| crystal | symmetry | case | functional | result |
|---|---|---|---|---|
| Ag₂CuAl₉ | P4/mmm | - | DFT-r2SCAN | cell volume per atom 15.8 Å³/atom |
| GaAl₃S₆ | R-3 | - | DFT-PBEsol | electron band mass 0.23 m0 |
| MgCd₂Zn₅Te₈ | P3m1 | - | PET-MAD-S 1.6 (machine-learned potential) | cell volume per atom 30.7 Å³/atom |
| TaNbO₅ | P2₁/m | +2.4% strain along [010], no Poisson relaxation | DFT-PBE | theoretical bandgap energy 1.77 eV |